Simulation summary

rSCAN run on Li2GeSSe2 (Cmc2_1, No. 36) finished: computed smallest direct gap = 2.291 eV
DFT-PBEsol run on SnPb2ZnTe4 (P2/m, No. 10) finished: formation energy = -0.26 eV per atom
PBEsol on HSE06 bands + spin-orbit coupling run on cubic CdS (F-43m, No. 216) finished: electron mobility at 300 K (mean over directions) = 414.7 cm²/(V s), electron mobility at 300 K (along the stress) = 414.7 cm²/(V s), electron mobility at 300 K (across the stress, on average) = 414.7 cm²/(V s), hole mobility at 300 K (mean over directions) = 29.29 cm²/(V s), hole mobility at 300 K (along the stress) = 29.29 cm²/(V s), hole mobility at 300 K (across the stress, on average) = 29.29 cm²/(V s); vs experimental value: electron mobility 20 cm²/(V s) (sphalerite); CdS (hexagonal, P63mc): hole mobility 50 cm²/(V s) (300 K, highest reported)
DFT-HSE06 run on CuSnSb2 (Cmmm) finished: density of states within about 0.2 eV of the Fermi level = 0.436 states/eV per atom
DFT-PBEsol run on AuRh5 (P4/mmm, No. 123) finished: lowest optical phonon at the zone centre (negative if imaginary) = 76.93 cm⁻¹
DFT-r2SCAN run on Na4AuIBrCl (P2/m), +0.8% uniaxial strain along [001] finished: energy relative to the unstrained cell = 0.152 meV/atom, uniaxial stress, positive in tension = 0.226 GPa
optB88-vdW+SOC run on FeMn2Nb3 (P4/mmm, No. 123) finished: magnetic moment = 0.11 μB per atom
DFT-r2SCAN run on ZrZnCu4 (F-43m), on the lattice of ZrAuCu4 finished: mean distance to the nearest neighbour = 2.581 Å, mean distance from the Zn site to its 16 nearest neighbours = 2.900 Å
DFT-r2SCAN run on Mn3ZnS2Te2 (R3m), on the lattice of Cd3ZnS2Te2 finished: magnetic moment = 1.88 μB per atom
DFT-HSE06 run on YScInAl (P4mm) (remark: without LO-TO splitting) finished: highest zone-center phonon = 242 cm⁻¹
r²SCAN+D3(BJ) run on RhPdCuAl (F-43m), +3% biaxial strain in the (111) plane finished: volume = 13.5 Å³ per atom
DFT (LDA) run on 3R-CuYO2, +1% axial strain in the [11-20] direction finished: volume = 14.8 Å³ per atom
DFT-r2SCAN run on Ti2MoNi (Fm-3m) finished: elastic constant C44 = 71.80 GPa, Poisson's ratio (Hill average) = 0.299, longitudinal speed of sound in a polycrystal = 6.320 km/s, transverse speed of sound in a polycrystal = 3.383 km/s, elastic Debye temperature = 462.0 K
MACE-MPA-0 (machine-learned potential) run on LaZnAl2Si (I4mm) finished: volume = 19.7 Å³ per atom
SevenNet-l3i5 (machine-learned potential) run on Rb2MgI3Cl (Immm) finished: volume = 40.2 Å³ per atom
MACE-MPA-0 (machine-learned potential) run on Rh3Sc2Ge (R-3m, No. 166) finished: elastic constant C44 = 35.43 GPa, Poisson's ratio (Hill average) = 0.334, longitudinal speed of sound in a polycrystal = 5.252 km/s, transverse speed of sound in a polycrystal = 2.619 km/s, elastic Debye temperature = 342.8 K
DFT-HSE06 run on MgCa3PSbI2 (Pm, No. 6) finished: computed smallest direct gap = 1.421 eV
DFT (LDA) run on AlIr2Mo (P4/mmm, No. 123), at the lattice parameters of MoNi2Al finished: density of states within about 0.2 eV of the Fermi level = 0.299 states/eV per atom, mean Fermi velocity = 7.075 10⁵ m/s
r²SCAN+rVV10 run on CdIn2F4 (I4/mmm, No. 139) finished: lowest optical phonon at the zone centre (negative if imaginary) = 62.68 cm⁻¹
WC run on LaScC (Pmmn) finished: density of states within about 0.2 eV of the Fermi level = 1.082 states/eV per atom
PET-OMat-S (machine-learned potential) run on SiTe2 (I-42d), -0.8% uniaxial strain along [001] finished: mean lattice thermal conductivity at 300 K = 1.724 W/(m K), lattice thermal conductivity across the c axis at 300 K = 1.710 W/(m K), lattice thermal conductivity along the c axis at 300 K = 1.753 W/(m K), mean lattice thermal conductivity at 300 K with a single isotope of each element = 1.765 W/(m K)
DFT-PBEsol run on AgPd4Y (F-43m, No. 216) finished: lowest optical phonon at the zone centre (negative if imaginary) = 59.70 cm⁻¹, electron-phonon coupling constant λ = 0.383, electrons' mean free path at 300 K = 5.477 nm
PBEsol+DMFT run on ZnRu2W (Fm-3m, No. 225), pressure: 2.5 GPa finished: computed band gap = 0.00 eV
DFT (LDA) run on Ba4SSe3 (Pmmm, No. 47) (remark: doubtful: it includes the strain energy of another functional's geometry) finished: formation energy = -2.09 eV per atom
DFT-PBEsol run on Ta3B4 (Immm) finished: computed band gap = 0.00 eV
DFT-HSE06 run on NbLuO4 (F-43m, No. 216) finished: Poisson's ratio (Hill average) = 0.426, longitudinal speed of sound in a polycrystal = 5.405 km/s, transverse speed of sound in a polycrystal = 1.942 km/s, elastic Debye temperature = 209.7 K
DFT-PBEsol run on Ag2AsS3 (Imm2, No. 44) finished: lowest optical phonon at the zone centre (negative if imaginary) = 38.52 cm⁻¹
DFT-r2SCAN run on CdSbP (C2), +1.5% uniaxial strain along [100] finished: computed smallest direct gap = 1.094 eV
DFT-HSE06 run on WV4Mn (F-43m, No. 216) finished: magnetic moment = 0.28 μB per atom
DFT-r2SCAN run on Mg2NBr (R3m) finished: density = 3.801 g/cm³, mean distance to the nearest neighbour = 2.331 Å, lattice constant a = 3.355 Å, lattice constant c = 19.16 Å, mean distance from the Mg site to its 3 nearest neighbours = 2.181 Å
GW (G0W0 from PBE) run on AgC2N3 (Pnma, No. 62), under uniaxial strain of -3% in the [001] direction, other dimensions fixed finished: computed smallest direct gap = 5.545 eV
rVV10 run on AgNCO (Cmcm, No. 63) finished: lowest optical phonon at the zone centre (negative if imaginary) = 24.58 cm⁻¹